Q: What does r2SCAN+rVV10 give for La/Ga co-doped SrTiO₃ perovskite (4 La replacing Sr and 4 Ga replacing Ti per 8 f.u.) (one quasi-random cell, stress-free, space group P1, pseudocubic axes a ≤ b ≤ c) (remark: this method missed its lab check; the cell is polar, so this may be a frozen ferroelectric's response; omits the quantum motion that keeps real SrTiO3 non-polar)?
A: The ω_soft (E ∥ a) is 129 cm⁻¹, the b-axis soft-mode frequency is 143 cm⁻¹, the soft-mode frequency ωs in the c direction is 129 cm⁻¹, the fractional soft-mode contribution to ε_ion along a is 0.25, the soft-mode dielectric strength normalised to the sum over all polar phonons (E ∥ b) is 0.19 and the soft-mode fraction of the ionic dielectric constant along c is 0.20.

Q: What does LDA give for perovskite SrTiO3 with 1 Mg for Ti and 1 W for Ti in 4 formula units (lowest arrangement found, stress-free, space group P-1, pseudocubic axes a ≤ b ≤ c) (remark: the same calculation in r2SCAN+rVV10 missed its lab check; omits the quantum motion that keeps real SrTiO3 non-polar)?
A: The ω_soft (E ∥ a) is 82 cm⁻¹, the b-axis soft-mode frequency is 82 cm⁻¹, the soft-mode frequency ωs in the c direction is 101 cm⁻¹, the fractional soft-mode contribution to ε_ion along a is 0.24, the soft-mode dielectric strength normalised to the sum over all polar phonons (E ∥ b) is 0.15 and the soft-mode fraction of the ionic dielectric constant along c is 0.69.

Q: What does PBEsol give for defective BaTiO₃ (perovskite, 8 f.u. cell, 1 Ba vacancy + 1 O vacancy) (lowest arrangement found, stress-free, space group Cm, pseudocubic axes a ≤ b ≤ c) (remark: the same calculation in r2SCAN+rVV10 missed its lab check; the cell is polar, so this may be a frozen ferroelectric's response)?
A: The ω_soft (E ∥ a) is 152 cm⁻¹, the b-axis soft-mode frequency is 152 cm⁻¹, the soft-mode frequency ωs in the c direction is 150 cm⁻¹, the fractional soft-mode contribution to ε_ion along a is 0.15, the soft-mode dielectric strength normalised to the sum over all polar phonons (E ∥ b) is 0.15 and the soft-mode fraction of the ionic dielectric constant along c is 0.14.

Q: What does PBEsol give for the Ruddlesden-Popper phase Ca₂ZrO₄ ((001) film at +2% biaxial strain, space group Pbca, the ideal Ruddlesden-Popper cell's axes a ≤ b) (remark: the same calculation in r2SCAN+rVV10 missed its lab check; r2SCAN+rVV10 missed a lab check of how strain shifts anatase's soft mode)?
A: The ω_soft (E ∥ a) is 146 cm⁻¹, the b-axis soft-mode frequency is 146 cm⁻¹, the soft-mode frequency ωs in the c direction is 184 cm⁻¹, the fractional soft-mode contribution to ε_ion along a is 0.17, the soft-mode dielectric strength normalised to the sum over all polar phonons (E ∥ b) is 0.17 and the soft-mode fraction of the ionic dielectric constant along c is 0.23.

Task: estimate the LDA result for perovskite BaTiO3 with 1 Si for Ti in 8 formula units (stress-free, space group R3m, pseudocubic axes a ≤ b ≤ c) (remark: the same calculation in r2SCAN+rVV10 missed its lab check; functionals give different space groups; the cell is polar, so this may be a frozen ferroelectric's response).
Answer: ω_soft (E ∥ a) 132 cm⁻¹, b-axis soft-mode frequency 132 cm⁻¹, soft-mode frequency ωs in the c direction 132 cm⁻¹, fractional soft-mode contribution to ε_ion along a 0.67, soft-mode dielectric strength normalised to the sum over all polar phonons (E ∥ b) 0.67 and soft-mode fraction of the ionic dielectric constant along c 0.67

Q: What does PBEsol give for perovskite SrTiO₃:Hf (1 Hf_Ti per 4 f.u.) ((001) film at 0% biaxial strain, space group P1, pseudocubic axes a ≤ b) (remark: the same calculation in r2SCAN+rVV10 missed its lab check; for one orientation of the dopants; the cell is polar, so this may be a frozen ferroelectric's response; r2SCAN+rVV10 missed a lab check of how strain shifts anatase's soft mode; omits the quantum motion that keeps real SrTiO3 non-polar)?
A: The ω_soft (E ∥ a) is 89 cm⁻¹, the b-axis soft-mode frequency is 93 cm⁻¹, the soft-mode frequency ωs in the c direction is 52 cm⁻¹, the fractional soft-mode contribution to ε_ion along a is 0.11, the soft-mode dielectric strength normalised to the sum over all polar phonons (E ∥ b) is 0.13 and the soft-mode fraction of the ionic dielectric constant along c is 0.10.

Q: What does LDA give for a TiO₂/SnO₂ superlattice (rutile phase, (110) stacking) (1 and 1 cation planes in turn, stress-free, space group Pm, the ideal rutile cell's axes a ≤ b) (remark: the same calculation in r2SCAN+rVV10 missed its lab check; the cell is polar, so this may be a frozen ferroelectric's response; undoped rutile TiO2 comes out much too soft)?
A: The ω_soft (E ∥ a) is 67 cm⁻¹, the b-axis soft-mode frequency is 67 cm⁻¹, the soft-mode frequency ωs in the c direction is 67 cm⁻¹, the fractional soft-mode contribution to ε_ion along a is 0.14, the soft-mode dielectric strength normalised to the sum over all polar phonons (E ∥ b) is 0.14 and the soft-mode fraction of the ionic dielectric constant along c is 0.49.

Task: estimate the PBEsol result for SrSnO₃ (perovskite) ((110) film at +2% biaxial strain, space group Pnma, pseudocubic axes a ≤ b) (remark: the same calculation in r2SCAN+rVV10 missed its lab check; r2SCAN+rVV10 missed a lab check of how strain shifts anatase's soft mode).
Answer: ω_soft (E ∥ a) 144 cm⁻¹, b-axis soft-mode frequency 144 cm⁻¹, soft-mode frequency ωs in the c direction 116 cm⁻¹, fractional soft-mode contribution to ε_ion along a 0.10, soft-mode dielectric strength normalised to the sum over all polar phonons (E ∥ b) 0.10 and soft-mode fraction of the ionic dielectric constant along c 0.13